DFT results

compound  space group  case  functional  remark  result
AlFe2Si  Pm-3m  -  DFT-PBEsol  -  density of states within about 0.4 eV of the Fermi energy 0.845 states/eV per atom
Cr2MnAg2S6  C2/m  (010) surface, 5.1 Å film  DFT-r2SCAN  doubtful: the cell's symmetry or starting geometry may have kept it from a lower structure  mean NN distance 2.306 Å; slab thickness between the outermost nuclei 3.427 Å; minimum interatomic distance 2.261 Å
YLaO4  Cm  (010) surface, 5.9 Å film  DFT-r2SCAN  -  valence band maximum below the vacuum level 3.88 eV
SnGe5  P6_3mc  As_Ge center (site 4 of 5), 1 in 40  DFT-HSE06  -  calculated occupied-unoccupied gap 0.000 eV
Al3AgLa3Ge2  P31m  -  DFT-r2SCAN  -  a 7.363 Å; c 4.480 Å
V2TiHf2Se10  P-3m1  -  HISS  -  largest on-site spin moment 1.921 μB
ZnTi4GeC2  P-6m2  -  PET-MAD-S 1.6 (machine-learned potential)  -  enthalpy of formation -0.80 eV atom⁻¹
AgPd5Sc4  P4/mmm  -  DFT-r2SCAN  -  cell volume per atom 17.4 Å³ per atom
NbCs2ClI5  I4mm  neutral V_I center (site 1 of 2), 36-atom cell  DFT-HSE06  -  density of states within about 0.4 eV of the Fermi energy 0.323 states/eV per atom
MnFe2GeN  I4/mcm  -  DFT-PBEsol  not the ground state; without LO-TO splitting  highest optical phonon frequency at Γ 717 1/cm
In3Te4  R-3m  Ge_In center (site 1 of 2), 1 in 12  HSE06+D3(BJ)  -  density of states within about 0.4 eV of the Fermi energy 0.188 states/eV per atom
Ni2PtCo4  R3m  -  DFT-r2SCAN  -  density of states within about 0.2 eV of the Fermi energy 0.958 states/eV per atom; DOS spin polarization near EF -70.79 %; largest on-site spin moment 2.016 μB